First-principles data

We ran HSE06 hybrid DFT on Mg2Hg2S3Se (space group R3m) and found that its ΔH_f is -0.87 eV per atom.
When PtCoNi (space group P3m1) is calculated with GGA-PBEsol, the ΔH_f is 0.06 eV per atom.
When potassium rhenium fluoride (KReF6) (space group R-3m) is calculated with SevenNet-l3i5 (machine-learned potential), the ΔH_f is -2.46 eV per atom.
We ran rVV10 on GaNBr (space group C2/m) and found that its ΔH_f is -0.53 eV per atom.
When ordered BiSe1.5S0.5 (space group Cm) is calculated with DFT-LDA (remark: doubtful: it includes the strain energy of another functional's geometry), the ΔH_f is -0.29 eV per atom.
We ran r2SCAN meta-GGA on Sn3Ge12C (space group P3m1) and found that its ΔH_f is 0.26 eV per atom.
When Mg2BeCd2HgTe6 (space group Pm) is calculated with r2SCAN meta-GGA, the ΔH_f is -0.61 eV per atom.
When barium zirconium telluride (Ba4Zr3Te10) (space group I4/mmm) is calculated with r2SCAN+SOC (remark: doubtful: it includes the strain energy of another functional's geometry), the ΔH_f is -1.43 eV per atom.
When the Ag-Co compound AgCo (space group P4/mmm) is calculated with GGA-PBEsol, the ΔH_f is 0.47 eV per atom.
We ran PBEsol+D3(BJ) on Cu3AgCd2Si2Se4Te4 (space group C2) (remark: doubtful: it includes the strain energy of another functional's geometry) and found that its ΔH_f is -0.13 eV per atom.
When VCrB4 (space group Pmma) is calculated with r2SCAN+rVV10, the ΔH_f is -0.57 eV per atom.
We ran GGA-PBEsol on the Lu-Cu-Ni-In compound LuCu2Ni2In (space group P-4m2) and found that its ΔH_f is -0.35 eV per atom.